DFT results

Within r2SCAN+D3(BJ), wurtzite HgS is found to have a mass density of 7.491 g/cc, an avg. NN distance rNN of 2.556 angstrom, a unit-cell parameter a of 4.178 angstrom, a cell length c of 6.822 angstrom and a d_min(Hg–any atom) of 2.556 angstrom. Experiment gives HgS (cinnabar, P3121) a density of 8.18 g/cm³ (typical value for natural mineral).

Na2PdSe2 in Cmc21 was studied in r2SCAN+D3(BJ), where its mean high-frequency relative permittivity equals 7.274 and its orientationally averaged refractive index in the long-wavelength limit equals 2.697.

orthorhombic La₂Br₄ICl in Amm2 (under 1 GPa pressure) was studied in DFT-r2SCAN, where its unit-cell parameter a equals 9.289 angstrom, its unit-cell parameter b equals 4.277 angstrom, its cell length c equals 12.66 angstrom, its mass density equals 5.016 g/cc, its avg. NN distance rNN equals 3.026 angstrom and its min. Cl–1NN distance equals 2.834 angstrom.

Within DFT-r2SCAN, hexagonal PdCu₂Sn₂ in P6̄m2 is found to have a volume per atom of 18.0 Å³ per atom.

orthorhombic Ti₂Sn in Cmmm was studied in DFT-r2SCAN, where its DOS near EF (about ±0.2 eV) equals 0.997 states/eV per atom.

Within DFT-PBEsol, SrMgNI in P-3m1 is found to have a lowest zone-center optical phonon frequency (negative if imaginary) of 45.90 cm^-1.

tetragonal GaAl₄As₅ in I4̄ was studied in GFN1-xTB (tight binding), where its Debye temperature derived from elastic moduli equals 309.6 K.

monoclinic Pb₃CdTe₄ in C2/m was studied in mBJ, where its computed direct gap Eg,dir equals 1.444 eV.